First-principles data

* In$_{2}$GaAlSb$_{4}$ (P$\bar{4}$2m): PET-OMAD-S (machine-learned potential) VRH shear modulus G 23.22 GPa, VRH Young's modulus 59.20 GPa, single-crystal elastic constant C11 63.74 GPa, single-crystal elastic constant C12 33.03 GPa, single-crystal elastic constant C13 33.98 GPa, single-crystal elastic constant C33 65.21 GPa